Calculated properties

r2SCAN+rVV10 predicts that the band of the bend of OH bonded to two Al (the 2nd highest in wavenumber of 3 such; one mode per cell) at the reacting site before the step Ru(dmbd)(CO)3 → Ru(dmbd)(CO)2* + CO (dmbd = 2,3-dimethylbutadiene) on hydroxylated (0001) surface of α-Al2O3 at a bridging OH coverage of 15.3 nm⁻² (1.4 nm² cell) (remark: such values missed their lab check in r2SCAN+rVV10; less sure, as it couples to atoms that were held) has a harmonic vibrational wavenumber ν̃ of 811 1/cm and a harmonic wavenumber ν̃ of the deuterated analogue (D instead of H) of 640 1/cm. r2SCAN meta-GGA predicts that a fluorine–lithium defect pair (F_N–Li_Ga) in hexagonal GaN (charge 0, Cs symmetry, local vibrational mode: the highest of 6, mostly of atoms other than the defect's Li and F) (remark: may lie within the host's longitudinal optical band) has an ω_harm of 759 1/cm and a harmonic vibrational frequency (72-site supercell, single k-point) of 768 1/cm. r2SCAN+rVV10 predicts that a gain peak (mostly the O-H stretch of weakly hydrogen-bonded OH bonded to Si; the lower in wavenumber of 2 such) in the infrared difference spectrum (after less before, reacting groups only, field normal to the surface, 20 cm-1 line width) of the step O-H* + HfI4 → O-HfI3* + HI on α-cristobalite SiO2(101) with 4.9 single silanols per nm² (1.6 nm² cell) (remark: such values missed their lab check in r2SCAN+rVV10; the product may have lower forms) has a harmonic vibrational wavenumber ν̃ of 3616 1/cm. rev-vdW-DF2 gives the band of the wag of CH2 bonded to C and three Mo (one mode per cell) at the reacting site before the step Et* → CH2=CH2* + H* (earlier: Et is adsorbed alone) on adsorbate-free Mo(110) (1.1 nm² cell) (remark: such values missed their lab check in r2SCAN+rVV10) a harmonic vibrational wavenumber ν̃ of 1161 1/cm. HSE06 hybrid DFT gives a phosphorus–sulfur defect pair (P_Ge–S_Ge) in diamond-cubic Ge [Fd-3m] (at the measured lattice, charge +1, C3v symmetry, local vibrational mode: the highest of 2, 2-fold degenerate) a harmonic vibrational frequency (64-site supercell, single k-point) of 361 1/cm. rev-vdW-DF2 gives the band of the C-H stretch of CH3 bonded to C (mixed with the C-H stretch of CH2 bonded to C and Ga; one mode per cell) at the reacting site after the step O-H* + GaEt3 → O-GaEt2* + C2H6 on hydroxylated m-HfO2(-111) (2.3 terminal OH and 2.3 μ-OH per nm²) (1.3 nm² cell) (remark: such values missed their lab check in r2SCAN+rVV10; the product may have lower forms) a harmonic vibrational wavenumber ν̃ of 2958 1/cm. RPBE at r2SCAN's lattice gives Mg on Si's site next to Si on C's site in 4H-SiC [P63mc] (4H polytype, charge +3, Cs symmetry, local vibrational mode: the highest of 4, mainly a stretch of C-Si, in a phonon gap) (remark: its lab check passed, but had no case like this) an ω_harm of 711 1/cm. DFT (PBEsol) gives the band of the antisymmetric deformation of CH3 bonded to Al and Rh (mixed with the antisymmetric deformation of CH3 bonded to Al; the higher in wavenumber of 2 such; one mode per cell) at the reacting site before the step Cl* + AlMe2* → AlMe2Cl (earlier: AlMe2Cl monomer dissociates at its bond to Cl) on adsorbate-free Rh(111) (1.0 nm² cell) (remark: such values missed their lab check in r2SCAN+rVV10) a harmonic vibrational wavenumber ν̃ of 1374 1/cm.